Calculated properties

Crystal & System & Method & Mean bond length from Bi to the ligand's sulfuryl O [angstrom] & Average Bi–OH₂ bond length [angstrom] & Number of hydrogen bonds donated to outer-sphere water molecules & no. of H-bonds accepted from outer H₂O \\
\hline
aqueous [Bi(SO4)2(H2O)6]⁻ & dodecahedral, singlet, ligand bound by 2 sulfuryl O; ligand, in any protonation state: sulfate & B3LYP-D4/C-PCM with 12 explicit outer waters & 2.399 & 2.561 & 8 & 13 \\